r²SCAN+rVV10 run on K3AuO (Pm-3m) finished: theoretical density = 3.95 g/cm^3, atomisation energy per atom = 2.69 eV per atom
r²SCAN+D4 run on C3H5N3S2 (P1) finished: theoretical density = 1.35 g/cm^3, signed distance to the hull of all other phases (positive above) = 316 meV atom⁻¹